Computed values

potassium gold iodide (K₃AuI) (space group P2₁/m) was studied in r2SCAN+rVV10, where its dNN(Au–Au) equals 2.86 Å, its nearest-neighbour bond length d(K–Au) equals 3.28 Å and its nearest-neighbour bond length d(K–I) equals 3.57 Å.